Crystal	Space group	Case	experiment	Functional	Remark	Result
ZnTe (10-10) surface	P6_3mc	12.4 Å thick layer	ZnTe (F-43m): surface energy = 0.56 J/m² ((110) face, fracture energy, fracture experiments)	PBE+D4	doubtful: it includes the strain energy of another functional's geometry	surface energy σ 0.7 J/m2
Pb3Zr2TiO9	Pm	P substituting for O (site 8 of 9), 5.56% P	-	DFT (PBEsol)	-	cell length a 4.012 Å; unit-cell parameter b 3.977 Å; length of lattice vector c 13.76 Å; average bond length at the dopant site (2 nearest neighbors) 2.729 Å; relative change in volume per atom 5.570 %
ZnHgCd2S4	P3m1	substitutional aluminum on the mercury site, substituted fraction x = 1/4	-	DFT (PBEsol)	-	cell length a 4.031 Å; length of lattice vector c 13.25 Å; average bond length at the dopant site (4 nearest neighbors) 2.301 Å; relative change in volume per atom -0.569 %
diamond (C)	-	(110) slab, hydrogen-terminated film, 18.9 Å thick	-	HSE06@PBE	-	VBM depth below vacuum 3.5 eV